DFT results

r2SCAN run on C at the Σ9 (221)[1-10] symmetric tilt grain boundary in bcc Mo, interstitial, 3.36 solute atoms per nm² finished: shortest C-Mo distance = 2.09 Å, Bader charge of the C solute = -1.53 e, expansion normal to the boundary, relative to the clean one = 0.14 Å